Li2Sn5 (P4/mbm) (r2SCAN structure) was studied in LAK, where its Sharvin conductance per unit area through the (001) plane equals 0.623 ×10¹⁵ S/m², its Sharvin conductance per unit area through the (100) plane equals 0.675 ×10¹⁵ S/m², its Sharvin conductance per unit area through the (110) plane equals 0.615 ×10¹⁵ S/m², its Sharvin conductance per unit area through the (101) plane equals 0.653 ×10¹⁵ S/m² and its Sharvin conductance per unit area through the (111) plane equals 0.676 ×10¹⁵ S/m².